First-principles data

## Co (space group P63/mmc), (20-21) surface, unreconstructed, terrace ending in a close pair of planes, vicinal to (10-11), lowest-energy edge termination in PBEsol, whose least coordinated atom is Co with 8 neighbours
r²SCAN+rVV10 on rescaled PBEsol geometries results
remark: not checked against measurements
E_vac − EF: 4.8 eV
experiment: Co (phase not stated): work function 5 eV (typical literature value)

## titanium mononitride (TiN) (space group Fm-3m), (7 11 9)-oriented surface, bulk-terminated steps on Ti-terminated (111) terraces, most stable edge termination in PBEsol at chemical potentials midway between the elemental limits, lowest-coordinated atom Ti (CN = 3), N excess of 1 per step period versus bulk plus terraces
r²SCAN+rVV10 on rescaled PBEsol geometries results
remark: not checked against measurements; run without spin, though a magnetic state lies lower
E_vac − EF: 4.4 eV

## copper (Cu) (space group Fm-3m), triangular Cu island of 6 atoms on the (111) surface, enclosed by triangular-microfacet (B) steps, one atom high on bulk lattice sites, without reconstruction, 6×6 slab supercell
DFT (PBEsol) results
E_vac − EF: 4.6 eV